{"compound": "bimolecular gas-phase insertion step SiF2 + SnCl4 → Sn(SiClF2)Cl3", "method": "transition-state theory with Eckart tunneling on PW6B95-D3(BJ)//ωB97X-D3(BJ)", "remark": "the same calculation in ωB97M-V missed its lab check on rates; may be far slower at low pressure", "log10 of the rate constant in cm³ molecule⁻¹ s⁻¹ (100 °C, high-pressure limit)": -15.1, "log10 of the rate constant in cm³ molecule⁻¹ s⁻¹ (200 °C, high-pressure limit)": -14.9, "log10 of the rate constant in cm³ molecule⁻¹ s⁻¹ (300 °C, high-pressure limit)": -14.7, "log10 of the rate constant in cm³ molecule⁻¹ s⁻¹ (400 °C, high-pressure limit)": -14.6}
{"compound": "gas-phase protolysis Pt(acac)2 + HCl → Pt(acac)Cl + Hacac", "system": "Hacac: acetylacetone (enol), acac: acetylacetonate", "method": "transition-state theory with Eckart tunneling on r2SCAN-D4//ωB97X-D3(BJ)", "remark": "the same calculation in ωB97M-V missed its lab check on rates", "log10 of the rate constant in cm³ molecule⁻¹ s⁻¹ (100 °C, high-pressure limit)": -27.0, "log10 of the rate constant in cm³ molecule⁻¹ s⁻¹ (200 °C, high-pressure limit)": -24.0, "log10 of the rate constant in cm³ molecule⁻¹ s⁻¹ (300 °C, high-pressure limit)": -22.0, "log10 of the rate constant in cm³ molecule⁻¹ s⁻¹ (400 °C, high-pressure limit)": -20.6}
{"compound": "addition reaction WOCl4 + N2H4 → W(NH2NH)(OH)Cl4 in the gas phase", "method": "transition-state theory with Eckart tunneling on PBE0-D3(BJ)//ωB97X-D3(BJ)", "remark": "not checked against measurements; may be far slower at low pressure", "log10 of the rate constant in cm³ molecule⁻¹ s⁻¹ (100 °C, high-pressure limit)": -19.5, "log10 of the rate constant in cm³ molecule⁻¹ s⁻¹ (200 °C, high-pressure limit)": -18.7, "log10 of the rate constant in cm³ molecule⁻¹ s⁻¹ (300 °C, high-pressure limit)": -18.1, "log10 of the rate constant in cm³ molecule⁻¹ s⁻¹ (400 °C, high-pressure limit)": -17.6}
{"compound": "gas-phase silylation Pt(CH3)3Cp + Si2H6 → Pt(SiH3)(CH3)2Cp + SiH3CH3", "method": "transition-state theory with Eckart tunneling on ωB97M-V//ωB97X-D3(BJ)", "remark": "not checked against measurements; part of the path wasn't followed, so the barrier may be higher", "log10 of the rate constant in cm³ molecule⁻¹ s⁻¹ (100 °C, high-pressure limit)": -36.3, "log10 of the rate constant in cm³ molecule⁻¹ s⁻¹ (200 °C, high-pressure limit)": -32.0, "log10 of the rate constant in cm³ molecule⁻¹ s⁻¹ (300 °C, high-pressure limit)": -29.2, "log10 of the rate constant in cm³ molecule⁻¹ s⁻¹ (400 °C, high-pressure limit)": -27.2}
{"compound": "gas-phase reaction SiCl(CH3)3 + Si(OOH)(OSiH3)3 → Si(CH3)3(OOSi(OSiH3)3) + HCl", "system": "second reactant: a molecular model of a hydroperoxide; surface modeled: silica", "method": "transition-state theory with Eckart tunneling on ωB97M-V//ωB97X-D3(BJ)", "remark": "not checked against measurements", "log10 of the rate constant in cm³ molecule⁻¹ s⁻¹ (100 °C, high-pressure limit)": -30.6, "log10 of the rate constant in cm³ molecule⁻¹ s⁻¹ (200 °C, high-pressure limit)": -27.7, "log10 of the rate constant in cm³ molecule⁻¹ s⁻¹ (300 °C, high-pressure limit)": -25.7, "log10 of the rate constant in cm³ molecule⁻¹ s⁻¹ (400 °C, high-pressure limit)": -24.4}
{"compound": "homogeneous gas reaction in which MoO2Br2 and Al(CH3)3 swap ligands to yield MoO2(CH3)Br and Al(CH3)2Br", "method": "transition-state theory with Eckart tunneling on ωB97M-V//ωB97X-D3(BJ)", "remark": "not checked against measurements; overstated, as the saddle lies below the reactants", "log10 of the rate constant in cm³ molecule⁻¹ s⁻¹ (100 °C, high-pressure limit)": -11.5, "log10 of the rate constant in cm³ molecule⁻¹ s⁻¹ (200 °C, high-pressure limit)": -12.3, "log10 of the rate constant in cm³ molecule⁻¹ s⁻¹ (300 °C, high-pressure limit)": -12.8, "log10 of the rate constant in cm³ molecule⁻¹ s⁻¹ (400 °C, high-pressure limit)": -13.1}
{"compound": "oxidative addition W(CO)5(g) + CH4(g) → WH(CH3)(CO)5(g)", "method": "transition-state theory with Eckart tunneling on r2SCAN-D4//ωB97X-D3(BJ)", "remark": "the same calculation in ωB97M-V missed its lab check on rates; may be far slower at low pressure", "log10 of the rate constant in cm³ molecule⁻¹ s⁻¹ (100 °C, high-pressure limit)": -24.1, "log10 of the rate constant in cm³ molecule⁻¹ s⁻¹ (200 °C, high-pressure limit)": -21.5, "log10 of the rate constant in cm³ molecule⁻¹ s⁻¹ (300 °C, high-pressure limit)": -19.8, "log10 of the rate constant in cm³ molecule⁻¹ s⁻¹ (400 °C, high-pressure limit)": -18.6}
{"compound": "gas-phase reaction NbF5 + HI → NbF4I + HF", "method": "transition-state theory with Eckart tunneling on PW6B95-D3(BJ)//ωB97X-D3(BJ)", "remark": "the same calculation in ωB97M-V missed its lab check on rates", "log10 of the rate constant in cm³ molecule⁻¹ s⁻¹ (100 °C, high-pressure limit)": -19.4, "log10 of the rate constant in cm³ molecule⁻¹ s⁻¹ (200 °C, high-pressure limit)": -18.1, "log10 of the rate constant in cm³ molecule⁻¹ s⁻¹ (300 °C, high-pressure limit)": -17.1, "log10 of the rate constant in cm³ molecule⁻¹ s⁻¹ (400 °C, high-pressure limit)": -16.5}
{"compound": "gas-phase reaction Ru(C2H5)Cp(CO) + SiF(OH)(OSiH3)2 → RuH(OSiF(OSiH3)2)(C2H5)Cp(CO)", "system": "second reactant: a molecular model of a silanol beside a fluoride; surface modeled: silica", "method": "transition-state theory with Eckart tunneling on ωB97M-V//ωB97X-D3(BJ)", "remark": "not checked against measurements", "log10 of the rate constant in cm³ molecule⁻¹ s⁻¹ (100 °C, high-pressure limit)": -26.4, "log10 of the rate constant in cm³ molecule⁻¹ s⁻¹ (200 °C, high-pressure limit)": -24.5, "log10 of the rate constant in cm³ molecule⁻¹ s⁻¹ (300 °C, high-pressure limit)": -23.3, "log10 of the rate constant in cm³ molecule⁻¹ s⁻¹ (400 °C, high-pressure limit)": -22.3}
{"compound": "silylation channel of the gas-phase WOCl4 + SiHCl3 reaction leading to WO(SiCl3)Cl3 + HCl", "method": "transition-state theory with Eckart tunneling on r2SCAN-D4//ωB97X-D3(BJ)", "remark": "not checked against measurements", "log10 of the rate constant in cm³ molecule⁻¹ s⁻¹ (100 °C, high-pressure limit)": -35.3, "log10 of the rate constant in cm³ molecule⁻¹ s⁻¹ (200 °C, high-pressure limit)": -31.1, "log10 of the rate constant in cm³ molecule⁻¹ s⁻¹ (300 °C, high-pressure limit)": -28.2, "log10 of the rate constant in cm³ molecule⁻¹ s⁻¹ (400 °C, high-pressure limit)": -26.2}
{"compound": "gas-phase reaction TaCl5 + N2H4 → Ta(NH2NH)Cl4 + HCl", "method": "transition-state theory with Eckart tunneling on PW6B95-D3(BJ)//ωB97X-D3(BJ)", "remark": "the same calculation in ωB97M-V missed its lab check on rates; overstated, as the saddle lies below the reactants", "log10 of the rate constant in cm³ molecule⁻¹ s⁻¹ (100 °C, high-pressure limit)": -15.0, "log10 of the rate constant in cm³ molecule⁻¹ s⁻¹ (200 °C, high-pressure limit)": -15.1, "log10 of the rate constant in cm³ molecule⁻¹ s⁻¹ (300 °C, high-pressure limit)": -15.1, "log10 of the rate constant in cm³ molecule⁻¹ s⁻¹ (400 °C, high-pressure limit)": -15.1}
{"compound": "abstraction Al(CH3)2Cl(g) + H(g) → Al(CH3)2(g) + HCl(g)", "method": "transition-state theory with Eckart tunneling on ωB97M-V//ωB97X-D3(BJ)", "log10 of the rate constant in cm³ molecule⁻¹ s⁻¹ (100 °C, high-pressure limit)": -22.5, "log10 of the rate constant in cm³ molecule⁻¹ s⁻¹ (200 °C, high-pressure limit)": -20.0, "log10 of the rate constant in cm³ molecule⁻¹ s⁻¹ (300 °C, high-pressure limit)": -18.4, "log10 of the rate constant in cm³ molecule⁻¹ s⁻¹ (400 °C, high-pressure limit)": -17.2}
{"compound": "the gas-phase reaction MoCl5 + SiH(OSiH3)3 → MoHCl4 + SiCl(OSiH3)3", "system": "second reactant: a molecular model of a hydride; surface modeled: silica", "method": "transition-state theory with Eckart tunneling on ωB97M-V//ωB97X-D3(BJ)", "remark": "not checked against measurements", "log10 of the rate constant in cm³ molecule⁻¹ s⁻¹ (100 °C, high-pressure limit)": -20.9, "log10 of the rate constant in cm³ molecule⁻¹ s⁻¹ (200 °C, high-pressure limit)": -19.9, "log10 of the rate constant in cm³ molecule⁻¹ s⁻¹ (300 °C, high-pressure limit)": -19.2, "log10 of the rate constant in cm³ molecule⁻¹ s⁻¹ (400 °C, high-pressure limit)": -18.7}
{"compound": "gas-phase SiH2Cl2 activation by Ru(dmbd)(CO)2 to form the oxidative addition product Ru(SiH2Cl)(dmbd)Cl(CO)2", "system": "dmbd: 2,3-dimethylbutadiene", "method": "transition-state theory with Eckart tunneling on r2SCAN-D4//ωB97X-D3(BJ)", "remark": "the same calculation in ωB97M-V missed its lab check on rates; part of the path wasn't followed, so the barrier may be higher; overstated, as the saddle lies below the reactants; may be far slower at low pressure", "log10 of the rate constant in cm³ molecule⁻¹ s⁻¹ (100 °C, high-pressure limit)": -16.3, "log10 of the rate constant in cm³ molecule⁻¹ s⁻¹ (200 °C, high-pressure limit)": -16.3, "log10 of the rate constant in cm³ molecule⁻¹ s⁻¹ (300 °C, high-pressure limit)": -16.2, "log10 of the rate constant in cm³ molecule⁻¹ s⁻¹ (400 °C, high-pressure limit)": -16.2}
{"compound": "the gas-phase reaction Hf(N(CH3)2)3Cp + cyclo[OSiH2OSiH2] → Hf(OSiH2OSiH2N(CH3)2)(N(CH3)2)2Cp", "system": "second reactant: a molecular model of a siloxane ring of two Si; surface modeled: silica", "method": "transition-state theory with Eckart tunneling on PW6B95-D3(BJ)//ωB97X-D3(BJ)", "remark": "not checked against measurements; in ωB97M-V at 300 °C it's limited by collisions, so only an upper bound; overstated, as the saddle lies below the reactants", "log10 of the rate constant in cm³ molecule⁻¹ s⁻¹ (100 °C, high-pressure limit)": -9.6, "log10 of the rate constant in cm³ molecule⁻¹ s⁻¹ (200 °C, high-pressure limit)": -9.5, "log10 of the rate constant in cm³ molecule⁻¹ s⁻¹ (300 °C, high-pressure limit)": -9.5, "log10 of the rate constant in cm³ molecule⁻¹ s⁻¹ (400 °C, high-pressure limit)": -9.5}
{"compound": "oxidative addition PtCl2(CO)(g) + Si2H6(g) → Pt(SiH3)2Cl2(CO)(g)", "method": "transition-state theory with Eckart tunneling on PW6B95-D3(BJ)//ωB97X-D3(BJ)", "remark": "the same calculation in ωB97M-V missed its lab check on rates; in ωB97M-V at 300 °C it's limited by collisions, so only an upper bound; overstated, as the saddle lies below the reactants; may be far slower at low pressure", "log10 of the rate constant in cm³ molecule⁻¹ s⁻¹ (100 °C, high-pressure limit)": -9.5, "log10 of the rate constant in cm³ molecule⁻¹ s⁻¹ (200 °C, high-pressure limit)": -9.5, "log10 of the rate constant in cm³ molecule⁻¹ s⁻¹ (300 °C, high-pressure limit)": -9.4, "log10 of the rate constant in cm³ molecule⁻¹ s⁻¹ (400 °C, high-pressure limit)": -9.5}
{"compound": "gas-phase reaction MoOF4 + SiH(OSiH3)3 → MoO(Si(OSiH3)3)F3 + HF", "system": "second reactant: a molecular model of a hydride; surface modeled: silica", "method": "transition-state theory with Eckart tunneling on PW6B95-D3(BJ)//ωB97X-D3(BJ)", "remark": "not checked against measurements; another of the model's groups binds in the highest saddle, which may lie too low", "log10 of the rate constant in cm³ molecule⁻¹ s⁻¹ (100 °C, high-pressure limit)": -36.4, "log10 of the rate constant in cm³ molecule⁻¹ s⁻¹ (200 °C, high-pressure limit)": -32.0, "log10 of the rate constant in cm³ molecule⁻¹ s⁻¹ (300 °C, high-pressure limit)": -29.0, "log10 of the rate constant in cm³ molecule⁻¹ s⁻¹ (400 °C, high-pressure limit)": -26.9}
{"compound": "gas-phase reaction Hf(MeCp)2(CH3)2 + HOSiH2OSiH2OH → Hf(OSiH2OSiH2OH)(MeCp)2(CH3) + CH4", "system": "second reactant: a molecular model of a pair of neighbouring silanols; surface modeled: silica", "method": "transition-state theory with Eckart tunneling on r2SCAN-D4//ωB97X-D3(BJ)", "remark": "not checked against measurements; a proton relay through the neighboring OH wasn't searched, and can be far lower; overstated, as the saddle lies below the reactants", "log10 of the rate constant in cm³ molecule⁻¹ s⁻¹ (100 °C, high-pressure limit)": -16.9, "log10 of the rate constant in cm³ molecule⁻¹ s⁻¹ (200 °C, high-pressure limit)": -17.1, "log10 of the rate constant in cm³ molecule⁻¹ s⁻¹ (300 °C, high-pressure limit)": -17.3, "log10 of the rate constant in cm³ molecule⁻¹ s⁻¹ (400 °C, high-pressure limit)": -17.3}
{"compound": "gas-phase reaction WO2Cl2 + CH3OH → WO2(CH3O)Cl + HCl", "method": "transition-state theory with Eckart tunneling on CCSD(T)//ωB97X-D3(BJ)", "remark": "the same calculation in ωB97M-V missed its lab check on rates; its basis overbinds saddles with such heavy atoms, so the barrier is probably too low", "log10 of the rate constant in cm³ molecule⁻¹ s⁻¹ (100 °C, high-pressure limit)": -16.9, "log10 of the rate constant in cm³ molecule⁻¹ s⁻¹ (200 °C, high-pressure limit)": -16.4, "log10 of the rate constant in cm³ molecule⁻¹ s⁻¹ (300 °C, high-pressure limit)": -16.0, "log10 of the rate constant in cm³ molecule⁻¹ s⁻¹ (400 °C, high-pressure limit)": -15.7}
{"compound": "oxidative addition Pt(CH3)2(CO)(g) + NH3(g) → PtH(CH3)2(NH2)(CO)(g)", "method": "transition-state theory with Eckart tunneling on CCSD(T)//ωB97X-D3(BJ)", "remark": "the same calculation in ωB97M-V missed its lab check on rates; may be far slower at low pressure; its basis overbinds saddles with such heavy atoms, so the barrier is probably too low", "log10 of the rate constant in cm³ molecule⁻¹ s⁻¹ (100 °C, high-pressure limit)": -26.1, "log10 of the rate constant in cm³ molecule⁻¹ s⁻¹ (200 °C, high-pressure limit)": -23.4, "log10 of the rate constant in cm³ molecule⁻¹ s⁻¹ (300 °C, high-pressure limit)": -21.6, "log10 of the rate constant in cm³ molecule⁻¹ s⁻¹ (400 °C, high-pressure limit)": -20.3}
{"compound": "the gas-phase silylation In(CH3)3 + SiHCl3 → In(SiCl3)(CH3)2 + CH4", "method": "transition-state theory with Eckart tunneling on PBE0-D3(BJ)//ωB97X-D3(BJ)", "remark": "not checked against measurements", "log10 of the rate constant in cm³ molecule⁻¹ s⁻¹ (100 °C, high-pressure limit)": -29.5, "log10 of the rate constant in cm³ molecule⁻¹ s⁻¹ (200 °C, high-pressure limit)": -26.6, "log10 of the rate constant in cm³ molecule⁻¹ s⁻¹ (300 °C, high-pressure limit)": -24.6, "log10 of the rate constant in cm³ molecule⁻¹ s⁻¹ (400 °C, high-pressure limit)": -23.1}
{"compound": "the gas-phase oxidative addition RhCl(CO)2 + CH3OH → RhH(CH3O)Cl(CO)2", "method": "transition-state theory with Eckart tunneling on ωB97M-V//ωB97X-D3(BJ)", "remark": "this method missed its lab check on rates; may be far slower at low pressure", "log10 of the rate constant in cm³ molecule⁻¹ s⁻¹ (100 °C, high-pressure limit)": -25.6, "log10 of the rate constant in cm³ molecule⁻¹ s⁻¹ (200 °C, high-pressure limit)": -23.3, "log10 of the rate constant in cm³ molecule⁻¹ s⁻¹ (300 °C, high-pressure limit)": -21.7, "log10 of the rate constant in cm³ molecule⁻¹ s⁻¹ (400 °C, high-pressure limit)": -20.6}
{"compound": "gas-phase reaction Al(CH3)2Cl + HCOOH → Al(HCOO)(CH3)2 + HCl", "method": "transition-state theory with Eckart tunneling on PBE0-D3(BJ)//ωB97X-D3(BJ)", "remark": "the same calculation in ωB97M-V missed its lab check on rates; overstated, as the saddle lies below the reactants", "log10 of the rate constant in cm³ molecule⁻¹ s⁻¹ (100 °C, high-pressure limit)": -12.4, "log10 of the rate constant in cm³ molecule⁻¹ s⁻¹ (200 °C, high-pressure limit)": -12.7, "log10 of the rate constant in cm³ molecule⁻¹ s⁻¹ (300 °C, high-pressure limit)": -12.9, "log10 of the rate constant in cm³ molecule⁻¹ s⁻¹ (400 °C, high-pressure limit)": -13.0}
{"compound": "gas-phase reaction IrF6 + HI → IrF5I + HF", "method": "transition-state theory with Eckart tunneling on PBE0-D3(BJ)//ωB97X-D3(BJ)", "remark": "the same calculation in ωB97M-V missed its lab check on rates; overstated, as the saddle lies below the reactants; strong spin-orbit coupling is left out", "log10 of the rate constant in cm³ molecule⁻¹ s⁻¹ (100 °C, high-pressure limit)": -14.6, "log10 of the rate constant in cm³ molecule⁻¹ s⁻¹ (200 °C, high-pressure limit)": -14.0, "log10 of the rate constant in cm³ molecule⁻¹ s⁻¹ (300 °C, high-pressure limit)": -13.6, "log10 of the rate constant in cm³ molecule⁻¹ s⁻¹ (400 °C, high-pressure limit)": -13.2}